First-principles data

Formula  Symmetry  System  Functional  Remark  Result
AlAsSiS  P3m1  -  LAK  doubtful: it includes the strain energy of another functional's geometry  ΔH<sub>f</sub> -0.57 eV/atom
Ag<sub>3</sub>NiCo<sub>3</sub>Ru  P1  P1 ordered phase, 43% dissimilar pairs  HSE06 hybrid DFT  -  N(E) within ~0.4 eV of E<sub>F</sub> 0.340 states/eV per atom; spin polarisation in the vicinity of the Fermi level -9.96 %; largest on-site spin moment 2.177 Bohr magnetons
Cu3Bi3Te5Se  Cm  -  r2SCAN meta-GGA  -  ΔH<sub>f</sub> -0.10 eV/atom
C<sub>10</sub>H<sub>4</sub>Cl<sub>2</sub>N<sub>2</sub>S  P-1  P = 6 GPa  HSE06+D3  doubtful  electron effective mass m* 1.32 m_0